r2SCAN+rVV10 gives RbPuI4 (C2/m) an E_f of -1.49 eV/atom. r²SCAN predicts that RbPtSi (Cmce) has an ε′(633 nm) of -3.8 and an optical dielectric constant (imaginary part, 633 nm) of 8.3. r²SCAN predicts that Y3Mg9Pd2 (Immm) has a dNN(Mg–Pd) of 2.77 angstrom, a closest Mg–Mg contact distance of 2.87 angstrom, a dNN(Y–Pd) of 2.94 angstrom and a dNN(Y–Mg) of 3.28 angstrom. r2SCAN + spin-orbit coupling predicts that Al2Se5 (I4/m) has an energy separation of the spin-split valence bands of 0.00 meV, a spin-splitting parameter α of the valence band of 0.00 eV Å, a spin-splitting energy ΔE (CB) of 0.00 meV and a CB spin-splitting coefficient α of 0.00 eV Å. r2SCAN+rVV10 gives Na2Ga2TeSe3 (C2) an effective mass of holes normal to the (100) plane of 0.35 m₀, a b-axis hole mass mh,b of 0.94 m₀ and a hole mass parallel to the c-axis of 1.0 m₀. r²SCAN predicts that Pd2InSn (Imma) has a computed band gap Eg of 0.00 eV. r2SCAN shifted to the HSE06 gap predicts that Na5Pr4Ge4O16F (I-4) has a static refractive index n(0) of 1.76, an electronic dielectric constant of 3.09, a n(589 nm) of 1.78, a birefringence in the long-wavelength limit of 0.007, an optical anisotropy Δn (589 nm) of 0.007 and an Abbe number of 47. r²SCAN predicts that Mg3Rh2IrIn3 (P-62m) has an average atomic basin volume of magnesium from Bader analysis of 5.7 Å³, an average atomic basin volume of rhodium from Bader analysis of 23.7 Å³, an average atomic basin volume of iridium from Bader analysis of 30.4 Å³ and an average atomic basin volume of indium from Bader analysis of 20.7 Å³.